BH$_{3}$* on Mo(110) | r2SCAN+rVV10//rev-vdW-DF2 (remark: the same calculation in rev-vdW-DF2 missed its lab check) | adsorption energy (negative values indicate binding) -3.18 eV